Computed values

formula, symmetry, system, functional, remark, result
O3PdSr2, Immm, -, r2SCAN, -, B0 110 GPa
Zr3TaN2, R-3m, -, r2SCAN, -, formation enthalpy -1.21 eV atom⁻¹
2H-NbTe2, -, -, "r2SCAN, from the optical spectrum", -, free-carrier plasma frequency ωp 2.57 eV
HfO4Sc3, Cmmm, -, r2SCAN, -, magnetization M 0.00 μB per atom
CuGaO3, C2/m, -, "r2SCAN+U with the gap of HSE06, with independent particles", -, film extinction coefficient at 365 nm 1.27; n_film(365 nm) 2.73
GaMn2O6Pa, R3, -, r2SCAN, -, theoretical density 6.97 g/cm3; decomposition energy (negative if stable) 115 meV atom⁻¹; E_coh 5.82 eV atom⁻¹
FeMnO6Y2, P21/c, -, r2SCAN+U, -, mean free path at which the normalized cumulative κph reaches 0.5 at 300 K in r²SCAN+U BTE calculations 28.6 nm; four-phonon scattering fraction for heat-carrying modes at 300 K from the Boltzmann transport equation with r2SCAN+U 6.5 %
Al2C3N6, R-3c, -, HSE06, -, computed band gap 4.18 eV
Mg2PN3, Cmc21, -, r2SCAN, -, magnetization M 0.00 μB per atom
Ba3ClO2, C2/m, -, r2SCAN, the magnetic order is undecided, maximum local moment m_max 0.02 Bohr magnetons; μ_0M_s 0.03 T; spin polarization ratio at the Fermi energy (absolute value) 13 %
orthorhombic perovskite CaCrO3, -, -, r2SCAN, -, theoretical density 4.45 g/cm3; decomposition energy (negative if stable) 32 meV atom⁻¹; E_coh 5.49 eV atom⁻¹
L10 FePd, -, -, "r2SCAN+DMFT at 600 K with a fixed double counting, paramagnetic, with an assumed rate for phonons", -, electrical resistivity at 600 K from dynamical mean-field theory 101 μΩ cm; thermopower at 600 K from DMFT -10.4 μV K⁻¹
KNb2O6Sr, P4/mmm, spin-orbit: if heavy, linear response in r2SCAN, -, electron-phonon coupling constant 0.25
HfLaPd6, P4/mmm, -, "the bands' velocities (r2SCAN, with PBEsol's spin-orbit correction)", -, intraband plasma energy at the r2SCAN level 3.62 eV
(151)-oriented BiGeLa surface, Cmcm, -, r2SCAN+rVV10, -, electron work function 4.04 eV
Bi2Li3Y, P-3m1, -, r2SCAN+rVV10, -, formation enthalpy -0.81 eV atom⁻¹
Ca6ZrSe8, Fm-3m, -, r2SCAN, -, theoretical density 3.91 g/cm3; decomposition energy (negative if stable) 6 meV atom⁻¹; E_coh 4.73 eV atom⁻¹
Mn2CoB2, Cmmm, -, "r2SCAN, with independent particles", -, film extinction coefficient at 365 nm 2.81; n_film(365 nm) 2.62
MnPd2, Pnma, -, r2SCAN, -, magnetization M 0.00 μB per atom
Fe14GaMn, Cmmm, -, r2SCAN, -, mean atomic volume 12.0 Å³ per atom
V2IrC, P63/mmc, (10-10) surface, r2SCAN, -, surface energy 2.56 J m-2
(131)-oriented C6TaTi5 surface, C2/m, -, r2SCAN, -, surface energy 1.71 J m-2
AcGe2, I41/amd, -, r2SCAN, -, magnetization M 0.00 μB per atom
InS3Sc, Fddd, -, HSE06, -, computed smallest direct gap 2.15 eV
Li3PS4, I-42m, -, r2SCAN, -, theoretical density 1.91 g/cm3; decomposition energy (negative if stable) 10 meV atom⁻¹; E_coh 3.55 eV atom⁻¹
CuLaOTe, P4/nmm, -, r2SCAN, -, electronic dielectric permittivity εel (r2SCAN meta-GGA) 8.05
FHHgO, P212121, -, HSE06, -, computed band gap 2.84 eV
(001)-oriented BiMgO3 surface, P21/c, -, r2SCAN, perhaps lowered by a distortion, surface energy 0.74 J m-2
B2Co3Hf, P6/mmm, -, r2SCAN, -, theoretical density 10.40 g/cm3; decomposition energy (negative if stable) 47 meV atom⁻¹; E_coh 5.98 eV atom⁻¹; D(EF) 0.33 per eV per atom
Ge7N10Ra, Pc, -, r2SCAN, without LO-TO splitting, maximum zone-center phonon frequency (no LO-TO splitting) 986 cm⁻¹
quadruple perovskite Cu3Mn4O12Tm, -, -, r2SCAN, -, mean atomic volume 9.4 Å³ per atom
(010)-oriented Si2Te surface, Cmcm, -, r2SCAN, -, surface energy 0.05 J m-2